NbHf2S3Te3 (P3m1, #156) by rev-vdW-DF2 → average volume per atom 24.5 Å3/atom